First-principles data

According to DFT (PBEsol), C diffusion along the coincidence interface of Rh(111) with O-terminated α-quartz SiO2(0001) (matched at 13:4 surface cells, rotated by 13.9°, SiO2 strained by -1.5% and -1.5%) (remark: the same calculation in r2SCAN missed its lab check; an idealized interface) has a relative stability of substitutional C (energy above the lowest-energy C state there) of 0.63 eV and a relative energy of interstitial C, referenced to the most stable C state there of 0.00 eV. At the r2SCAN meta-GGA level, C diffusion in bulk Rh (remark: this method missed its lab check) shows a relative stability of substitutional C (energy above the lowest-energy C state there) of 1.31 eV and a relative energy of interstitial C, referenced to the most stable C state there of 0.00 eV. At the RPBE level, C diffusion along the Σ3(111)[1-10] symmetric tilt GB in bcc Nb (remark: the same calculation in r2SCAN missed its lab check; a lower structure of the clean boundary exists) shows a relative stability of substitutional C (energy above the lowest-energy C state there) of 0.23 eV and a relative energy of interstitial C, referenced to the most stable C state there of 0.00 eV.